DFT results

formula; system; theory; remark; highest-frequency Γ mode without LO–TO splitting [cm-1]
D022 tantalum trialuminide; shear strain of +1.5% between the [100] and [001] directions; PBEsol; without LO-TO splitting; 360